With rev-vdW-DF2//r2SCAN+rVV10, we obtain for the etch step (*O)2SiF2 + HCl(g) + NH3(g) → (*O)SiClF2 + *OH + NH3(g) (HCl breaking the Si-O back bond, with NH3 as the proton's relay) on hydroxylated (0001) surface of α-quartz SiO2 with 9.7 geminal Si-OH groups per nm² (computational cell spanning 1.44 nm² in the surface plane) (remark: r2SCAN+rVV10 missed its lab check on barriers; a higher saddle may lie on the way; a proton is already shared or passed in the adsorbed state; the saddle covers only a later part of the step) an activation energy Ea with respect to the adsorbed reactant state of 1.80 eV.
Calculations on the reaction O-ZnEt* + H2O → O-Zn(OH)* + C2H6 (co-reactant's ligand exchange; following O-H* + ZnEt2 → O-ZnEt* + C2H6; the grafted Zn is bonded to one O and one OH of the surface) on hydroxylated monoclinic-phase HfO2 (-111), OH site density 2.3 per nm² terminal plus 2.3 per nm² bridging (cell cross-section 1.31 nm² parallel to the surface) with r2SCAN+rVV10 (remark: this method missed its lab check on barriers; a higher saddle may lie on the way) yield an energy barrier measured from the adsorbed state of 1.02 eV, a transition state energy with respect to the isolated reactants of -0.36 eV and a reverse activation energy from the adsorbed products of 1.26 eV.
Calculations on the reaction N-H* + SiH2Me2 → N-SiHMe2* + H2 (first ligand exchange) on β-Si3N4(0001) with 6.0 NH2 and 6.0 NH per nm² (1.50 nm² cell) with RPBE//r2SCAN+rVV10 (remark: r2SCAN+rVV10 missed its lab check on barriers) yield a reaction barrier with respect to the adsorbed initial state of 1.88 eV, an ETS relative to the separated reactants of 2.06 eV, a reverse activation energy relative to the adsorbed products of 2.08 eV and an effective activation barrier E_eff (maximum height of any state above any preceding state, desorption included) of 2.06 eV.
With r2SCAN+rVV10, we obtain for the reaction Al-O + NH3 → Al-NH2 + H-O of one molecule with one Al-O bond in LaAlO3 in non-crystalline form (at one 1.78 Å bond between the attacked Al (bonded to 4 O) and the leaving O (bonded to 2 Al and 2 La, at 99°, 109° and 136° to the bond), selected for its low transition state) (remark: barely checked against measurements; a learned potential made the glass; other bonds change too; probably about 0.2 eV too low, to judge by coupled cluster on molecules; the search is unsure in glasses with a metal) an energy barrier relative to the most stable pre-reaction complex at the bond of 0.32 eV.
Calculations on the etch step (*Si)2(*SiH)Si• + COF2(g) → (*Si)2(*SiH)SiF + COF(g) (the dangling bond taking F from COF2) on H-terminated Si(100)-(2×1) (one H per dimer atom) (computational cell spanning 1.18 nm² in the surface plane) with HSE06-D3(BJ)//r2SCAN+rVV10 with a ωB97M-V cluster correction (remark: r2SCAN+rVV10 missed its lab check on barriers; semilocal DFT tends to lower or remove radicals' barriers) yield an activation energy Ea with respect to the adsorbed reactant state of 1.45 eV, a barrier height relative to the separated reactants of 1.25 eV, a reverse activation energy relative to the adsorbed products of 1.99 eV and a ΔE_overall (maximum of later-state minus earlier-state energy, incl. desorption) of 1.45 eV.
With RPBE//r2SCAN+rVV10, we obtain for the reaction O-ZnEt* + O → O-ZnO* + Et (ligand's substitution by a radical; following O-H* + ZnEt2 → O-ZnEt* + C2H6; the grafted Zn is bonded to one O and one OH of the surface) on hydroxylated wz-ZnO(0001) with 5.6 bridging OH per nm² (cell cross-section 1.08 nm² parallel to the surface) (remark: not checked against measurements; charge probably enters the slab's conduction band, so it's sensitive to the k-mesh and method; its electronic state is in doubt; no saddle was found; other bonds change too; the polar slab has an unscreened field; the surface has already gained unpaired spins) an energy barrier measured from the adsorbed state of 0.18 eV and a ΔE‡_overall, largest rise from any state to a subsequent one, desorption step included of 0.18 eV.
With HSE06-D3(BJ)//r2SCAN+rVV10, we obtain for the etch step (*Ge)SiH2F → *GeF + SiH2(g) (SiH2 leaving) on H-covered Ge(111) with one adatom bound to each topmost Ge (computational cell spanning 1.25 nm² in the surface plane) (remark: r2SCAN+rVV10 missed its lab check on barriers; a lower path may exist; other bonds change too; the products lie above the transition state; the saddle covers only part of the step) an activation energy Ea of 2.85 eV and a ΔE_overall (maximum of later-state minus earlier-state energy, incl. desorption) of 3.88 eV.
Calculations on the reaction O-H* + AlCl3 → O-AlCl2* + HCl (first ligand exchange) on α-Al2O3(0001) after chlorination, with 5.1 terminal Cl/nm² and 5.1 bridging OH/nm² (calculated in a cell of 1.37 square nanometers) with RPBE//r2SCAN+rVV10 (remark: r2SCAN+rVV10 missed its lab check on barriers; a higher saddle may lie on the way) yield an Ea (largest rise from a local minimum to a saddle point) of 2.53 eV, an ETS relative to the separated reactants of 3.17 eV, a reverse activation barrier, highest minimum-to-saddle-point rise of 1.78 eV and an effective activation barrier E_eff (maximum height of any state above any preceding state, desorption included) of 3.17 eV.
With ωB97M-V//r2SCAN+rVV10, we obtain for the ligand transfer F* + SiCl3(CH3) → Cl* + SiFCl2(CH3), which hands Cl to a top Zr atom (originally bonded to 5 F and 3 O) on fluorinated (-111) surface of monoclinic ZrO2 with 18.0 F atoms per nm² (simulation cell with a 1.33 nm² cross-section parallel to the surface) (remark: r2SCAN+rVV10 missed its lab check on barriers; a higher saddle may lie on the way; the starting site has a lower form; the surface is metastable, as it has a lower form) an energy barrier from the adsorbed state of 0.76 eV, a TS energy relative to separated reactants of 0.19 eV, a reverse activation energy from the adsorbed products of 0.56 eV and a max_(i<j) (Ej − Ei) along the reaction path, including desorption of 0.76 eV.
With RPBE//r2SCAN+rVV10, we obtain for the etch step (*As)2(*AsBr)GaBr → the surface without it + GaBr(g) (GaBr leaving; once the site has reacted with 1 Br2) on bare GaAs(110) (1.35 nm² cell) (remark: not checked against measurements; a spin crossing wasn't calculated; a structure isn't fully relaxed; it's only for a move to another site; the saddle may be that of another motion) an activation energy Ea of 1.95 eV and a reverse activation energy relative to the adsorbed products of 1.11 eV.
Calculations on the reaction C3H7* → H* + C3H6(g) (β-hydride elimination; the group's β H atom goes to a surface Ge atom that is two bonds from its site) at the two atoms of one dimer (Ge-C3H7 and Ge-H) on otherwise clean Si(001)-2×1 with a top layer of Ge (calculated in a cell of 2.36 square nanometers) with r2SCAN+rVV10 (remark: not checked against measurements; a spin crossing wasn't calculated; a state with two lone dangling bonds may have a lower, spin-polarized form) yield an energy barrier of 1.55 eV, a reverse activation energy relative to the adsorbed products of 0.49 eV and an effective activation barrier E_eff (maximum height of any state above any preceding state, desorption included) of 1.87 eV.
With rev-vdW-DF2//r2SCAN+rVV10, we obtain for the reaction Si2H6(g) + H* → SiH3* + SiH4(g) (exchange with a surface group; the molecule's Si atom bonds to the surface group's H atom, and the rest of the molecule stays on the surface) at a surface P atom on H-covered GaP(001)-2×2 (one H on each dimer, 1.18 nm² cell) (remark: not checked against measurements) a reaction barrier with respect to the adsorbed initial state of 1.67 eV, an ETS relative to the separated reactants of 1.21 eV, a reverse activation energy relative to the adsorbed products of 1.23 eV and an effective activation barrier E_eff (maximum height of any state above any preceding state, desorption included) of 1.67 eV.